DFT results

crystal & system & functional & remark & Gibbs free energy change on adsorption (harmonic) at 200 °C and 10 Pa [eV] & Gibbs free energy change on adsorption (harmonic) at 300 °C and 10 Pa [eV] & Gibbs free energy change on adsorption (harmonic) at 400 °C and 10 Pa [eV] \\
\hline
Mo(acac)3 on Mo(110) & acac: acetylacetonate & rev-vdW-DF2 & this method missed its lab check on binding energies & -5.06 & -4.64 & -4.23 \\